First-principles data

Calculations on cubic Er6Mn23 (Fm-3m, No. 225) with r2SCAN meta-GGA yield an elastic constant (C11) of 151 GPa, an elastic constant (C12) of 29.8 GPa and an elastic constant (C44) of 64.6 GPa. With r2SCAN meta-GGA, we obtain for cubic PdPt7 (Fm-3m, No. 225) a mean Bader basin volume (Pd) of 13.5 Å³ and a mean Bader basin volume (Pt) of 15.5 Å³. Calculations on monoclinic Ba3Al2Bi4 (C2/c, No. 15) with r2SCAN+rVV10 yield an elastic constant (C44) of 12.1 GPa, an elastic constant (C55) of 8.8 GPa, an elastic constant (C66) of 17.7 GPa, an elastic constant (C15) of -5.1 GPa, an elastic constant (C25) of -4.8 GPa and an elastic constant (C35) of 7.2 GPa. Calculations on monoclinic Mg8NiRh2 (C2/m, No. 12) with r2SCAN meta-GGA yield a unscreened plasma energy of free electrons of 4.61 eV, a least unscreened plasma energy over polarisations of 4.21 eV, a lowest plasmon of 12.82 eV, a plasmonic quality −ε1/ε2 at 633 nm of 0.20, a sunlight absorbed by an opaque piece of 37 % and a daylight through a 10 nm film of 26 %.